Nb4Ag3 in P6/mmm; DFT (r2SCAN); V/N 17.7 Å³/atom
SrNbNO2 in I4cm, +1% uniaxial strain along [110]; hybrid DFT (HSE06); a-axis lattice constant 5.587 Å; unit-cell edge length c 8.589 Å; density 5.612 g/cm³; average nearest-neighbor distance ⟨dNN⟩ 2.040 Å; shortest center-to-vertex distance in the Nb coordination polyhedron 1.804 Å; first-shell Nb bond distance (max.) 2.035 Å
trigonal Ga2Ni2MgLa in #164, at a pressure of 9 GPa; AM05; mean density of states in a window of roughly ±0.2 eV centred on EF 0.577 states/eV per atom
rhombohedral TiSiC2 in #160, at a pressure of 3 GPa; DFT (PBEsol); a-axis lattice constant 3.153 Å; unit-cell edge length c 15.91 Å; density 3.635 g/cm³; average nearest-neighbor distance ⟨dNN⟩ 1.918 Å; shortest center-to-vertex distance in the Si coordination polyhedron 1.891 Å; first-shell Si bond distance (max.) 1.908 Å
orthorhombic Zn2Au3CdMg2 in #71; DFT (PBEsol) (remark: without LO-TO splitting); ω_max(Γ) 244 1/cm
VMoSi4C6 in P3m1; hybrid DFT (HSE06); bulk modulus K 230 GPa
Ir2Cd3 in P-3m1; DFT (r2SCAN); mean density of states in a window of roughly ±0.2 eV centred on EF 0.632 states/eV per atom
tetragonal Ga5RuY in #123; DFT (PBEsol) (remark: without LO-TO splitting); ω_max(Γ) 262 1/cm
tetragonal MnCo in #123; r2SCAN+rVV10; V/N 11.9 Å³/atom
CaGeN in P4/nmm; DFT (r2SCAN); V/N 15.9 Å³/atom
orthorhombic CuNiRhHf in #47, +0.8% equibiaxial strain in (001); DFT (r2SCAN) (remark: without LO-TO splitting); ω_max(Γ) 239 1/cm
KLiO in Cmce, +0.75% shear strain between [100] and [010]; DFT (PBEsol); static k value 10.5
BaSrBiAsO6 in R3; hybrid DFT (HSE06); calculated energy band gap 2.83 eV
BeAg2PbSe4 in I-4; HISS+SOC; V/N 24.9 Å³/atom
Pd2CoNi in C2/m; DFT (PBEsol); Poisson's ratio from the Hill-averaged bulk and shear moduli 0.307; polycrystalline longitudinal sound velocity 5.597 km s⁻¹; speed of sound (shear waves, polycrystal) 2.955 km s⁻¹; Debye temperature from elastic constants 421.1 K
hexagonal BiBaLi in #187; GW (G0W0@PBE); calculated lowest direct bandgap 0.781 eV